Crystal & Symmetry & Functional & Remark & B0 [GPa] \\
\hline
SrAl2Te4 & P4/nbm, tetragonal & PBEsol & - & 28 \\
Na3LiBr4 & Pm-3m, cubic & r2SCAN & - & 24 \\
La3GdY4Bi4 & C2/m, monoclinic & PBEsol & - & 58 \\
RbLiCdSe2 & I-4m2 & PET-MAD-S 1.6+D3(BJ) (machine-learned potential) & - & 25 \\
Mg5TiAl2 & C222 & EAM (force field) & doubtful: it relaxed to a cell whose proportions differ from the given one's by over 8% & 60 \\
Cs2GaScO4 & P2/m, monoclinic & HSE06 & - & 105 \\
GeSn3Te3Se & Amm2, orthorhombic & PET-OMAD-S (machine-learned potential) & - & 40 \\
TiCu3 & Pm-3m & BEEF-vdW & - & 108 \\
Sc4BiAs2Te & Cmmm & HSE06 & - & 79 \\
Ta3In & P4/mmm & PET-MAD-S 1.6 (machine-learned potential) & - & 143 \\
La2AuCu & P4/mmm, tetragonal & PBEsol & - & 64 \\
PtPd6Au & Fm-3m, cubic & SevenNet-l3i5 (machine-learned potential) & - & 176 \\